Computed values

| crystal | system | functional | remark | decadic logarithm of the complexation constant at 25 °C |
|---|---|---|---|---|
| the aqueous equilibrium [In(C3H4N2)(H2O)5]³⁺ + C3H4N2 ⇌ [In(C3H4N2)2(H2O)4]³⁺ + H2O | ligand, in any protonation state: imidazole | PBE0-D3(BJ)/SMD//B3LYP-D4 with 12 explicit outer waters | the same calculation in ωB97M-V/SMD missed its lab check; the method's mean absolute error on like measurements is 2.2 log units | 4.2 |